First-principles data

When cubic PdMnCs2Br6 in Fm-3m is calculated with r2SCAN+U+rVV10 shifted to the HSE06 gap, the direct absorption coefficient at 589 nm is 21 per μm and the ideal solar cell efficiency η (thickness L = 0.5 μm, direct absorption) is 13.1 %. When cubic Cr2ZnSe2S2 in F-43m is calculated with r2SCAN shifted to the HSE06 gap, the direct absorption coefficient at 589 nm is 0.32 per μm and the ideal solar cell efficiency η (thickness L = 0.5 μm, direct absorption) is 17.2 %. We ran r2SCAN shifted to the HSE06 gap on fcc LaH3 and found that its direct absorption coefficient at 589 nm is 12 per μm and its ideal solar cell efficiency η (thickness L = 0.5 μm, direct absorption) is 2.6 %. When cubic ordered In0.75Al0.25As in P-43m is calculated with r2SCAN+rVV10 shifted to the HSE06 gap, the direct absorption coefficient at 589 nm is 6.3 per μm and the ideal solar cell efficiency η (thickness L = 0.5 μm, direct absorption) is 29.6 %. When cubic ScFeBa2O6 in Fm-3m is calculated with r2SCAN+U shifted to the HSE06 gap, the direct absorption coefficient at 589 nm is 0.00 per μm and the ideal solar cell efficiency η (thickness L = 0.5 μm, direct absorption) is 15.5 %. We ran r2SCAN shifted to the HSE06 gap on cubic Pt3Zr3Sb4 in I-43d and found that its direct absorption coefficient at 589 nm is 64 per μm and its ideal solar cell efficiency η (thickness L = 0.5 μm, direct absorption) is 24.7 %. When cubic MgLiNaGe in F-43m is calculated with r2SCAN shifted to the HSE06 gap, the direct absorption coefficient at 589 nm is 23 per μm and the ideal solar cell efficiency η (thickness L = 0.5 μm, direct absorption) is 2.2 %. We ran r2SCAN shifted to the HSE06 gap on BaSnB12 in Fm-3m and found that its direct absorption coefficient at 589 nm is 0.026 per μm and its ideal solar cell efficiency η (thickness L = 0.5 μm, direct absorption) is 3.0 %.